Computed values

PET-OMat-S (machine-learned potential) predicts that Mg2Pb (dimagnesium plumbide) [No. 225] (+2% uniaxial strain along [110], other dimensions held) (remark: without LO-TO splitting) has a maximum zone-center phonon frequency (no LO-TO splitting) of 190 cm-1. PET-OMat-S (machine-learned potential) predicts that HfTiO4 [Cm] (+1% uniaxial strain along [010]) has a V/N of 13.6 A^3/atom.